Computed values

Q: What does DFT (r2SCAN) give for crystalline ZrN on an a-HfSiO<sub>4</sub> substrate (remark: a learned potential made the glass; this method failed its lab check)?
A: The metal gate effective work function is 3.651 eV.

Q: What does DFT (r2SCAN) give for crystalline Lu<sub>3</sub>Hf on an a-Al<sub>2</sub>O<sub>3</sub> substrate, with 2 interfacial O atoms per nm² (remark: a learned potential made the glass; this method failed its lab check)?
A: The metal gate effective work function is 3.531 eV.

Q: What does DFT (r2SCAN) give for NiRe on an a-HfSiO<sub>4</sub> substrate (remark: a learned potential made the glass; this method failed a lab check: effective work function on HfO₂)?
A: The metal gate effective work function is 4.482 eV.

Task: estimate the DFT (r2SCAN) result for largely disordered AlHf on an a-Al<sub>2</sub>O<sub>3</sub> substrate, with 2 interfacial O atoms per nm² (remark: a learned potential made the glass; this method failed its lab check).
Answer: metal gate effective work function 3.456 eV

Task: estimate the DFT (r2SCAN) result for crystalline Ru<sub>3</sub>Ta on an a-ZrO<sub>2</sub> substrate, with 2 interfacial O atoms per nm² (remark: a learned potential made the glass; this method failed its lab check).
Answer: metal gate effective work function 4.271 eV

Q: What does DFT (r2SCAN) give for CrPt on an a-ZrO<sub>2</sub> substrate (remark: a learned potential made the glass; this method failed a lab check: effective work function on HfO₂)?
A: The metal gate effective work function is 4.411 eV.

Q: What does DFT (r2SCAN) give for Lu<sub>3</sub>Ni on an a-SiO<sub>2</sub> substrate (remark: a learned potential made the glass)?
A: The metal gate effective work function is 3.212 eV and the work function of the metal surface exposed by separating the interface is 2.980 eV.

Task: estimate the DFT (r2SCAN) result for largely disordered Ca<sub>3</sub>Mo on an a-HfO<sub>2</sub> substrate, with 7 interfacial O atoms per nm² (remark: a learned potential made the glass; this method failed its lab check).
Answer: metal gate effective work function 3.353 eV